Simulation summary

| formula | symmetry | functional | linear dichroism of the P K edge [Mb] | depth of the P K edge's first peak under the conduction band by the Bethe-Salpeter equation [eV] |
|---|---|---|---|---|
| Mg3Ga2P4 | C2/c | BSE on r2SCAN | 0.13 | -3.2 |
| Li3Bi5(PO4)6 | P1 | BSE on r2SCAN | 0.81 | 0.9 |